The point defect Alᵢ[0] in rhombohedral aluminum selenide [R3, rhombohedral] (40-atom cell) was studied in GGA-PBEsol, where its maximum displacement of a host atom from its unrelaxed position equals 0.785 Å.